Calculated properties

According to DFT (r2SCAN), tetragonal Ca-Au-Ga compound Ca<sub>5</sub>AuGa<sub>4</sub> [No. 123] has an electrons per atom (filled shells, Au 5d) of 9.8, a band centre from the Fermi level (filled shells, Au 5d) of -4.51 eV, an electrons per atom (filled shells, Ga 4s) of 1.6, a band centre from the Fermi level (filled shells, Ga 4s) of -5.87 eV, an electrons per atom (filled shells, Ga 4p) of 2.7 and a band centre from the Fermi level (filled shells, Ga 4p) of -1.49 eV.

At the DFT (r2SCAN) level, LaNiPtSn2 [P4/nmm] shows an electrons per atom (filled shells, La 5d) of 2.2, a band centre from the Fermi level (filled shells, La 5d) of -2.45 eV, an electrons per atom (filled shells, La 4f) of 0.2, a band centre from the Fermi level (filled shells, La 4f) of -1.83 eV, an electrons per atom (filled shells, Ni 3d) of 8.9 and a band centre from the Fermi level (filled shells, Ni 3d) of -1.86 eV.